Simulation summary

Q: What does r2SCAN+D3(BJ) give for V2Se2BrCl [Pm] (remark: doubtful: the cell and its end members may not have kept one structure)?
A: The energy of mixing from VSeBr and VSeCl in the P21/m structure is 3.446 meV/atom.